Calculations on the reaction SiHBr3* → SiHBr2* + Br* on Si-terminated Mo3Si(110) with rev-vdW-DF2 (remark: not checked against measurements) yield a reaction energy (each species adsorbed separately) of -1.38 eV.
Calculations on one Li atom on suspended single-layer 1H-WSe₂ with one O substituting for Se on the upper side with r²SCAN+rVV10 (remark: not checked against measurements) yield a barrier to pass through the sheet from where it lands (from above) of 3.99 eV and a barrier to pass through the sheet from where it lands (from below) of 3.46 eV.
Calculations on the reactant complex of the gas-phase reaction Ru(EtCp)2 + C6H5OH → Ru(OC6H5)(EtCp) + EtCpH (singlet; second reactant: a molecular model of a phenolic hydroxyl; surface modeled: an oxidised carbon mask, or a resist; EtCpH: 1-ethylcyclopentadiene) with ωB97X-D3(BJ) yield an entropy at 298 K and 1 bar relative to the separated reactants of -169.9 J/(mol K) and a total Hirshfeld charge on the first reactant's atoms of 0.06 e.
With r²SCAN+rVV10, we obtain for the reaction HfCl4 → HfCl3* + Cl* at a full inhibitor layer of methanesulfonic acid (bound by MeSO3H → CH3SO3* + ½ H2; 6.1 per nm²), less one molecule per cell, on bare W(110) surface (cell footprint 1.48 nm²) (remark: not checked against measurements; from a constrained structure, not a true saddle; the inhibitors move aside, over an unknown barrier; the top may be a constrained point on the way into the layer) a transition-state energy (relative to the separated reactants) of -0.71 eV and a shift of the transition-state energy by the inhibitor (inhibited less uninhibited surface, each at its best site) of 2.31 eV.